Calculated properties

| Formula | Space group | System | Theory | Remark | Result |
|---|---|---|---|---|---|
| SrPbW2O8 | I-4 | - | DFT-LDA | doubtful: it includes the strain energy of another functional's geometry | formation enthalpy -2.54 eV/atom |
| Au-Sn-Bi compound AuSn2Bi | P4/mmm | - | PET-OMat-S (machine-learned potential) | - | average volume per atom 26.0 Å³ per atom |
| ordered Cd0.2Mg0.8S0.6Te0.4 | Imm2 | - | PET-OMAD-S (machine-learned potential) | - | formation enthalpy -1.02 eV/atom |
| hafnium nitride (Hf4N3) | R-3m | +1.5% biaxial strain in the (0001) plane | r²SCAN | - | calculated band gap 0.00 eV |